Calculated properties

Crystal	Space group	Functional	Mean distance from Pd to its 10 nearest neighbours [Å]
PtPd$_{5}$Ge$_{3}$	No. 38	r²SCAN	2.771